First-principles data

At the r2SCAN ΔSCF level, a Zn atom (with a share of the trapped electrons; neighbours O at 1.98, 2.06 and 2.22 Å; nearest metal Ga at 2.49 Å; 3.62 Å from the defect) at an O vacancy holding one H (charge -1; as H on metal; the missing O was bonded to 2 Ga and 1 Zn; nearest metals Ga at 1.7 Å, Zn at 2.0 Å, Ga at 2.5 Å, Zn at 3.0 Å and Ga at 3.1 Å) in amorphous Ga-Zn oxide (Ga:Zn = 2:1) (remark: not checked against measurements; a learned potential made the glass; metals trap two of the electrons; without the cell's charged background, about 0.2 eV higher per unit of positive charge) shows a core-electron binding energy shift ΔCEBE of Zn 2p from the Zn mean in the defect-free film of 0.03 eV. According to HSE06 ΔSCF on r2SCAN geometries, a nearest-neighbor Hf_Ga–Zn_Ga pair in beta-gallium(III) oxide [#12] (charge 0, on the Ga site with 6 O at 1.94 to 2.07 Å, atom: Zn with 6 O at 1.99 to 2.29 Å, part of the defect) (remark: such values missed their lab check, which had only other elements) has a Zn 2p core-level shift with respect to Zn_Ga in the -1 charge state of 0.58 eV. According to HSE06 ΔSCF on r2SCAN geometries, a Zn atom (with a share of the trapped electrons; neighbours O at 2.01, 2.04 and 2.14 Å; nearest metal In at 2.67 Å; 4.14 Å from the defect) at an O vacancy holding one H (charge -1; as H on metal; the missing O was bonded to 3 In; nearest metals In at 2.1 Å, In at 2.6 Å, In at 2.6 Å, Ga at 2.6 Å and Ga at 3.1 Å) in amorphous 2:1:3 indium-gallium-zinc oxide (remark: not checked against measurements; a learned potential made the glass; the structure isn't a minimum in HSE06; it may ionize in a larger cell; metals trap two of the electrons, and in HSE06 such forms are almost never as stable as charge +1; without the cell's charged background, about 0.2 eV higher per unit of positive charge) has a core-electron binding energy shift ΔCEBE of Zn 2p from the Zn mean in the defect-free film of -0.44 eV. At the LAK ΔSCF on r2SCAN geometries level, a Zn atom (neighbours O at 1.94, 1.96, 2.06 and 2.14 Å; nearest metal Zn at 2.86 Å) in amorphous 1:1:2 indium-gallium-zinc oxide (no defects, quench #7) (remark: not checked against measurements; a learned potential made the glass) shows a core-electron binding energy shift ΔCEBE of Zn 2p from the Zn mean in the defect-free film of 0.21 eV. At the r2SCAN ΔSCF level, a Zn atom (neighbours O at 1.92, 1.92 and 2.06 Å; H at 1.72 Å; nearest metal In at 2.80 Å; 1.72 Å from the defect) at an O vacancy with one H 2.2 Å away (charge -1; as H on metal; the missing O was bonded to 2 In and 1 Ga; the metals nearest to the vacant site are In at 1.4 Å, In at 1.9 Å, Ga at 2.9 Å, Zn at 3.0 Å and Ga at 3.1 Å) in amorphous InGaZnO4 of low density (5.53 g/cm³) (remark: not checked against measurements; a learned potential made the glass; it may ionize in a larger cell; metals trap two of the electrons, and in HSE06 such forms are almost never as stable as charge +1; without the cell's charged background, about 0.2 eV higher per unit of positive charge) shows a core-electron binding energy shift ΔCEBE of Zn 2p from the Zn mean in the defect-free film of -0.28 eV. According to LAK ΔSCF on r2SCAN geometries, a Zn atom (with a share of the trapped electrons; neighbours O at 1.96, 1.99 and 2.02 Å; nearest metal Zn at 2.49 Å; 4.01 Å from the defect) at interstitial H (charge -1; as a hydroxyl; nearest metals Zn at 2.5 Å, Zn at 2.6 Å, Zn at 2.6 Å, In at 2.7 Å and In at 2.7 Å) in amorphous In-Zn oxide (In:Zn = 1:2) (remark: not checked against measurements; a learned potential made the glass; it may ionize in a larger cell; metals trap two of the electrons, and in HSE06 such forms are almost never as stable as charge +1; includes a lasting rearrangement of the glass; without the cell's charged background, about 0.2 eV higher per unit of positive charge) has a core-electron binding energy shift ΔCEBE of Zn 2p from the Zn mean in the defect-free film of -0.35 eV. At the HSE06 ΔSCF on r2SCAN geometries level, a Zn atom (with a share of the trapped electrons; neighbours O at 1.90, 1.97 and 2.20 Å; nearest metal Zn at 2.37 Å; 2.38 Å from the defect) at interstitial H (charge -1; as a hydroxyl; nearest metals Zn at 2.4 Å, Zn at 2.4 Å, Ga at 2.5 Å, Zn at 2.9 Å and Zn at 3.1 Å) in a-GaZnO (Ga:Zn = 1:2) (remark: not checked against measurements; a learned potential made the glass; metals trap two of the electrons, and in HSE06 such forms are almost never as stable as charge +1; includes a lasting rearrangement of the glass; without the cell's charged background, about 0.2 eV higher per unit of positive charge) shows a core-electron binding energy shift ΔCEBE of Zn 2p from the Zn mean in the defect-free film of -0.20 eV. According to HSE06 ΔSCF on r2SCAN geometries, a Zn atom (with a share of the trapped electrons; neighbours O at 2.03, 2.04 and 2.13 Å; nearest metal Zn at 2.61 Å; 2.01 Å from the defect) at an O vacancy holding one H (charge -1; as H on metal; the missing O was bonded to 4 Zn; nearest metals Zn at 1.9 Å, Zn at 2.0 Å, Zn at 2.1 Å, Zn at 2.2 Å and Zn at 3.4 Å) in a-GaZnO (Ga:Zn = 1:5) (remark: not checked against measurements; a learned potential made the glass; it may ionize in a larger cell; metals trap two of the electrons, and in HSE06 such forms are almost never as stable as charge +1; without the cell's charged background, about 0.2 eV higher per unit of positive charge) has a core-electron binding energy shift ΔCEBE of Zn 2p from the Zn mean in the defect-free film of -0.50 eV. According to HSE06 ΔSCF on r2SCAN geometries, a Zn atom (neighbours O at 1.96, 2.01, 2.02 and 2.03 Å; nearest metal Zn at 2.80 Å; 1.61 Å from the defect) at an O vacancy (charge +2; the missing O was bonded to 2 Ga and 1 Zn; nearest metals Zn at 1.6 Å, Ga at 2.2 Å, Ga at 2.6 Å, Zn at 3.2 Å and Ga at 3.3 Å) in amorphous Ga-Zn oxide (Ga:Zn = 1:1) (remark: not checked against measurements; a learned potential made the glass; includes a lasting rearrangement of the glass; without the cell's charged background, about 0.2 eV higher per unit of positive charge) has a core-electron binding energy shift ΔCEBE of Zn 2p from the Zn mean in the defect-free film of 0.73 eV. According to PBEsol ΔSCF on r2SCAN geometries, Ag on Zn's site next to a vacancy of S in zinc-blende ZnS [F-43m] (charge +1, atom: Zn with 3 S at 2.24 to 2.26 Å, 2.9 Å from the defect) (remark: such values missed their lab check, which had only other elements) has a Zn 2p XPS chemical shift relative to the defect-free host of 1.00 eV. At the r2SCAN ΔSCF level, a Zn atom (with a share of the trapped electrons; neighbours O at 1.89, 2.02 and 2.09 Å; nearest metal In at 2.63 Å; 2.06 Å from the defect) at an O vacancy with one H 2.0 Å away (charge -1; as H on metal; the missing O was bonded to 1 In and 3 Zn; the metals nearest to the vacant site are In at 1.6 Å, Zn at 1.9 Å, Zn at 2.1 Å, Zn at 2.6 Å and Zn at 3.3 Å) in a-InZnO (In:Zn = 1:1) (remark: not checked against measurements; a learned potential made the glass; it may ionize in a larger cell; metals trap two of the electrons, and in HSE06 such forms are almost never as stable as charge +1; without the cell's charged background, about 0.2 eV higher per unit of positive charge) shows a core-electron binding energy shift ΔCEBE of Zn 2p from the Zn mean in the defect-free film of -0.30 eV. According to LAK ΔSCF on r2SCAN geometries, a Zn atom (neighbours O at 1.91, 1.92, 1.93 and 2.16 Å; nearest metal Zn at 2.71 Å; 2.91 Å from the defect) at an O vacancy (charge +2; the missing O was bonded to 3 In and 1 Zn; nearest metals In at 2.3 Å, In at 2.5 Å, In at 2.6 Å, In at 2.8 Å and Zn at 2.9 Å) in a-InZnO (In:Zn = 2:1) (remark: not checked against measurements; a learned potential made the glass; includes a lasting rearrangement of the glass; without the cell's charged background, about 0.2 eV higher per unit of positive charge) has a core-electron binding energy shift ΔCEBE of Zn 2p from the Zn mean in the defect-free film of 0.11 eV. At the HSE06 ΔSCF level, a Zn atom (bonded to 3 O at 1.97 to 2.06 Å and 1 Zn at 2.79 Å; 1.8 Å from the defect's centre; 5.6 Å into the amorphous InGaZn4O7 from the interface) at an O vacancy (charge 0; 5.5 Å into the amorphous InGaZn4O7 from the interface) in a stack of amorphous HfO2 on amorphous InGaZn4O7 (remark: atoms' shifts narrowly missed their lab check; one small model of the interface) shows a Zn 2p BE shift vs. the same atom without the defect of 0.04 eV. According to r2SCAN ΔSCF, a Zn atom (neighbours O at 1.92, 1.94, 2.01 and 2.05 Å; nearest metal Zn at 2.90 Å) in amorphous 1:1:4 indium-gallium-zinc oxide (no defects, quench #5) (remark: not checked against measurements; a learned potential made the glass) has a core-electron binding energy shift ΔCEBE of Zn 2p from the Zn mean in the defect-free film of -0.08 eV. At the HSE06 ΔSCF on r2SCAN geometries level, a Zn atom (neighbours O at 2.01, 2.03, 2.05, 2.08, 2.39 and 2.40 Å; nearest metal In at 3.11 Å; 3.78 Å from the defect) at an O vacancy (charge +2; the missing O was bonded to 2 In and 2 Zn; nearest metals Zn at 1.8 Å, Zn at 2.0 Å, In at 2.4 Å, In at 2.4 Å and Ga at 3.1 Å) in amorphous 5:1:3 indium-gallium-zinc oxide (remark: not checked against measurements; a learned potential made the glass; includes a lasting rearrangement of the glass; without the cell's charged background, about 0.2 eV higher per unit of positive charge) shows a core-electron binding energy shift ΔCEBE of Zn 2p from the Zn mean in the defect-free film of -0.10 eV. At the HSE06 ΔSCF level, a Zn atom (bonded to 4 O at 1.91 to 2.05 Å; 1.7 Å from the defect's centre; 5.2 Å into the amorphous In3GaZn2O8 from the interface) at an O vacancy (charge +2; 5.2 Å into the amorphous In3GaZn2O8 from the interface) in a stack of amorphous Al2O3 on an amorphous In3GaZn2O8 substrate (remark: atoms' shifts narrowly missed their lab check; one small model of the interface; includes a wider rearrangement of the stack) shows a core-level shift (CLS) of Zn 2p from its mean binding energy inside the pristine (defect-free) amorphous In3GaZn2O8 of 0.73 eV.